4H-SiC [P63mc, #186], point defect Cu_C, 4H, C(k) site, neutral charge state, 3 unpaired electrons, defect concentration 1×10²⁰ cm⁻³, 300 K, RTA / PBEsol (partly with r2SCAN force constants) + T-matrix and Boltzmann transport (remark: the same calculation in r2SCAN missed its lab check; leaves out scattering by the defect's spin or reorientation; from a small supercell, whose images affect the defect strongly) / phonon frequency (below which 50% of the heat is carried) 2.5 THz / phonon mean free path (below which 50% of the heat is carried) 1300 nm